Computed values

RPBE//rev-vdW-DF2 gives the decomposition of surface-bound SiHF$_{3}$ to surface-bound SiF$_{3}$ and hydrogen adatom on Rh(100) (remark: it probably has a faster way to split; no saddle was found on the path; the reactant is unbound in this method, so this means little; the top lies below the separated reactants or products) an energy barrier of the proposed pathway from the adsorbed reactant of -0.04 eV.
r²SCAN+rVV10//rev-vdW-DF2 predicts that Cl elimination from adsorbed IrCl₃ to adsorbed IrCl₂ on Si-terminated IrSi(011) (lattice axes b < a < c) carrying 7.6 preadsorbed Si/nm² (slab area 1.57 × 10⁻¹⁴ cm² per cell) (remark: the same calculation in rev-vdW-DF2 missed its lab check on clean surfaces' barriers; an adsorbed state may be short-lived; it may split as it lands; no saddle, as the path falls straight to the products) has an energy barrier of the proposed pathway from the adsorbed reactant of 0.12 eV.
rev-vdW-DF2 predicts that the reaction Ir(CH2CHCH2)3* → Ir(CH2CHCH2)2(CH2CHCH)* + H* on Ir(111) precovered with 3.7 NH per nm² (1.61 nm² cell) (remark: this method missed its lab check on clean surfaces' barriers; the layer rearranges into a lower form than its reference; counts from the reactant's rearranged layer; the top may be too high, as its layer is in a higher form than the reactant's; the search may have missed a lower arrangement of the layer; the barrier may be far too high, as the top wasn't joined to the reactant; the barrier may be too low, as DFT didn't follow the whole path; no saddle, as the path falls straight to the products) has an energy barrier of the proposed pathway from the adsorbed reactant of 0.68 eV.
optB88-vdW//rev-vdW-DF2 predicts that the reaction Al(iPr-amd)(CH3)2* → Al(iPr-amd)(CH3)* + CH3* on Co(0001) (iPr-amd: N,N'-diisopropylacetamidinate) (remark: the same calculation in rev-vdW-DF2 missed its lab check; no saddle, as the path falls straight to the products) has an energy barrier of the proposed pathway from the adsorbed reactant of 0.42 eV and a barrier along the proposed path, relative to the gas-phase reactant of -0.87 eV.
optB88-vdW//rev-vdW-DF2 predicts that the reaction Al(C$_{2}$H$_{5}$)$_{3}$* → Al(C$_{2}$H$_{5}$)$_{2}$* + C$_{2}$H$_{5}$* on the Al/Rh termination of RhAl(110) precovered by CH$_{2}$CHCH$_{2}$ at 3.0 per nm² (1.01 nm² surface supercell) (remark: the same calculation in rev-vdW-DF2 missed its lab check on clean surfaces' barriers; it may split as it lands; the barrier may be too high, as the path starts above the reactants' lowest state; no saddle was found on the path) has an energy barrier of the proposed pathway from the adsorbed reactant of 0.52 eV.
rev-vdW-DF2 gives the reaction Ta(CH3)3Cl2* → Ta(CH3)3Cl* + Cl* on Si-terminated TaSi2(10-12) precovered with 11.8 Si per nm² (1.53 nm² cell) (remark: this method missed its lab check on clean surfaces' barriers; no saddle, as the path falls straight to the products; the top lies below the separated reactants or products) an energy barrier of the proposed pathway from the adsorbed reactant of -0.06 eV and a barrier along the proposed path, relative to the gas-phase reactant of -0.80 eV.
optB88-vdW//rev-vdW-DF2 predicts that the surface reaction O$_{3}$_ads → O$_{2}$_ads + O_ads on Ru(10$\bar{1}$5) with 8.9 × 10¹⁴ cm⁻² of preadsorbed O (1.35 nm² surface supercell) (remark: the same calculation in rev-vdW-DF2 missed its lab check on clean surfaces' barriers; an adsorbed state may be short-lived; it may split as it lands; the layer rearranges into a higher form than its reference, and a lower one may exist; the search may have missed a lower arrangement of the layer; the barrier may be far too high, as the top wasn't joined to the reactant; no saddle, as the path falls straight to the products) has an energy barrier of the proposed pathway from the adsorbed reactant of 0.25 eV.
RPBE//rev-vdW-DF2 predicts that the reaction AlH(CH3)2* → AlH(CH3)* + CH3* on Al-terminated γ-TiAl(110) precovered with 7.3 I per nm² (1.37 nm² surface supercell) (remark: the surface itself rearranges; the layer rearranges into a lower form than its reference; an adsorbed state may be short-lived; the layer has a lower arrangement that the search missed; the barrier may be too high, as the path starts above the reactants' lowest state; counts from the reactant's rearranged layer; the top may be too high, as its layer is in a higher form than the reactant's; the search may have missed a lower arrangement of the layer; may include a further rebuilding of the surface; no saddle was found on the path) has an energy barrier of the proposed pathway from the adsorbed reactant of 1.57 eV.
RPBE//rev-vdW-DF2 gives the reaction Si3H8* → SiH3SiH2* + SiH3* on Ni/Si-terminated NiSi(111) precovered with 1.9 Me-amd per nm² (1.54 nm² cell, Me-amd: N,N'-dimethylacetamidinate) (remark: the layer rearranges into a higher form than its reference, and a lower one may exist; an adsorbed state may be short-lived; it may split as it lands; the search may have missed a lower arrangement of the layer; the barrier may be far too high, as the top wasn't joined to the reactant; no saddle, as the path falls straight to the products; the reactant is unbound in this method, so this means little) an energy barrier of the proposed pathway from the adsorbed reactant of 0.90 eV.
rev-vdW-DF2 gives AlH(CH$_{3}$)$_{2}$* dissociation to AlH(CH$_{3}$)* and CH$_{3}$* on the Al-terminated RuAl(100) surface at a precoverage of 5.6 Cl nm⁻² (1.07 nm² surface supercell) (remark: this method missed its lab check on clean surfaces' barriers; the barrier may be too high, as the path starts above the reactants' lowest state; the search may have missed a lower arrangement of the layer; no saddle was found on the path) an energy barrier of the proposed pathway from the adsorbed reactant of 0.81 eV, a highest energy on the proposed pathway, referenced to products adsorbed on separate slabs of 0.71 eV, a barrier along the proposed path, relative to the gas-phase reactant of -1.52 eV and an E$_{top}$ − E$_{top}$(clean surface) for the proposed reaction path, both vs. gas phase of -0.20 eV.
r²SCAN+rVV10//rev-vdW-DF2 predicts that the formation of Al(C$_{2}$H$_{5}$)$_{2}$* and C$_{2}$H$_{5}$* from Al(C$_{2}$H$_{5}$)$_{3}$* on the Al/Ir-terminated (110) facet of IrAl already carrying 15.6 Ir adatoms per nm² (1.02 nm² surface supercell) (remark: the same calculation in rev-vdW-DF2 missed its lab check on clean surfaces' barriers; a bond is so stretched that an adsorbate may be little more than its pieces; an adsorbed state may be short-lived; it may split as it lands; no saddle, as the path falls straight to the products) has an energy barrier of the proposed pathway from the adsorbed reactant of 0.03 eV.
r²SCAN+rVV10//rev-vdW-DF2 predicts that the surface reaction cyclo[CH(SiI)CHCHCHCH](ads) → cyclo[CH(Si)CHCHCHCH](ads) + I(ads) on Ti$_{5}$Si$_{3}$(0001) with mixed Si/Ti termination (remark: the same calculation in rev-vdW-DF2 missed its lab check; run without spin, with rev-vdW-DF2's change with spin added; the program warned about an electronic state; no saddle, as the path falls straight to the products; the top lies below the separated reactants or products) has an energy barrier of the proposed pathway from the adsorbed reactant of -0.07 eV.
RPBE//rev-vdW-DF2 predicts that the elementary step N$_{2}$O* → N$_{2}$* + O* over Mo(110) in the presence of 1.7 adsorbed PhEt molecules per nm² (1.75 nm² cell, PhEt: ethylbenzene) (remark: it may split as it lands; the layer rearranges into a higher form than its reference, and a lower one may exist; the search may have missed a lower arrangement of the layer; no saddle was found on the path) has an energy barrier of the proposed pathway from the adsorbed reactant of 0.17 eV.
rev-vdW-DF2 predicts that the reaction Co(Me-amd)2* → Co(Me-amd)* + Me-amd* on Si-terminated CoSi2(111) precovered with 5.4 CH3 per nm² (1.49 nm² cell, Me-amd: N,N'-dimethylacetamidinate) (remark: this method missed its lab check on clean surfaces' barriers; the surface itself rearranges; an adsorbed state may be short-lived; the barrier may be far too high, as the path may not begin at the reactant's lowest pose; the barrier may be far too high, as the top wasn't joined to the reactant; no saddle, as the path falls straight to the products) has an energy barrier of the proposed pathway from the adsorbed reactant of 0.36 eV.
optB88-vdW//rev-vdW-DF2 gives the reaction Al(CH3CH(CH2)CH3)3Cl* → Al(CH3CH(CH2)CH3)3* + Cl* on Al-terminated NiAl(100) (remark: the same calculation in rev-vdW-DF2 missed its lab check; no saddle was found on the path) an energy barrier of the proposed pathway from the adsorbed reactant of 0.51 eV.
rev-vdW-DF2 predicts that the reaction AlH3(N(CH3)3)* → AlH3* + N(CH3)3* on Al-terminated θ-CuAl2(001) precovered with 6.2 I per nm² (1.46 nm² surface supercell) (remark: this method missed its lab check on clean surfaces' barriers; the layer rearranges into a higher form than its reference, and a lower one may exist; the surface itself rearranges; no saddle, and the path may rise further) has an energy barrier of the proposed pathway from the adsorbed reactant of 0.93 eV.
optB88-vdW//rev-vdW-DF2 predicts that the reaction Mo(PF3)4* → Mo(PF3)3* + PF3* on Si-terminated Mo5Si3(110) (remark: the same calculation in rev-vdW-DF2 missed its lab check; no saddle was found on the path) has an energy barrier of the proposed pathway from the adsorbed reactant of 0.85 eV.
RPBE//rev-vdW-DF2 predicts that cleavage of RuF₅* into RuF₄* and F* on CsCl-structured RuSi(110) with Ru/Si termination and 14.4 preadsorbed Si per nm² (slab area 0.97 × 10⁻¹⁴ cm² per cell) (remark: an adsorbed state may be short-lived; it may split as it lands; no saddle was found on the path; further bonds break past the saddle) has an energy barrier of the proposed pathway from the adsorbed reactant of 0.00 eV.
RPBE//rev-vdW-DF2 gives the reaction Rh(CH2CHCH2)(CO)2* → Rh(CH2CHCH2)(CO)* + CO* on Si-terminated MnP-type RhSi(011) (axes b < a < c) precovered with 12.6 H per nm² (1.58 nm² surface supercell) (remark: the layer rearranges into a higher form than its reference, and a lower one may exist; the surface itself rearranges; no saddle was found on the path; the reactant is unbound in this method, so this means little) an energy barrier of the proposed pathway from the adsorbed reactant of 1.07 eV.
RPBE//rev-vdW-DF2 gives the dissociation of Mo(C$_{6}$H$_{6}$)$_{2}$(NH$_{3}$)* into Mo(C$_{6}$H$_{6}$)$_{2}$* and NH$_{3}$* on Mo/N-terminated β-Mo$_{2}$N(001) (remark: an adsorbate's ring lies on the surface, and has nearly left its metal; no saddle, as the path falls straight to the products; the top lies below the separated reactants or products) an energy barrier of the proposed pathway from the adsorbed reactant of 0.87 eV.
rev-vdW-DF2 predicts that the reaction SiH2I2* → SiHI2* + H* on Si-terminated tetragonal WSi2(112) precovered with 8.0 Cl per nm² (1.24 nm² cell) (remark: this method missed its lab check on clean surfaces' barriers; the surface itself rearranges; the layer rearranges into a lower form than its reference; the layer has a lower arrangement that the search missed; counts from the reactant's rearranged layer; the top may be too high, as its layer is in a higher form than the reactant's; may include a further rebuilding of the surface; no saddle was found on the path) has an energy barrier of the proposed pathway from the adsorbed reactant of 1.34 eV and a highest energy on the proposed pathway, referenced to products adsorbed on separate slabs of 0.65 eV.
r²SCAN+rVV10//rev-vdW-DF2 predicts that the reaction AlCl3* → AlCl2* + Cl* on Al/Co-terminated CoAl(110) precovered with 17.6 Co per nm² (0.91 nm² cell) (remark: the same calculation in rev-vdW-DF2 missed its lab check on clean surfaces' barriers; the energy of spin polarization is rev-vdW-DF2's; an adsorbed state may be short-lived; it may split as it lands; no saddle was found on the path; the slab's lower magnetic state isn't used; further bonds break past the saddle) has an energy barrier of the proposed pathway from the adsorbed reactant of 0.18 eV.
RPBE//rev-vdW-DF2 predicts that the reaction Hf(NH3)F* → Hf(NH2)(HF)* on Hf/N-terminated HfN(100) (remark: probably too high; no saddle, and the path may rise further; a reactant or product has no intact minimum) has an energy barrier of the proposed pathway from the adsorbed reactant of 2.19 eV.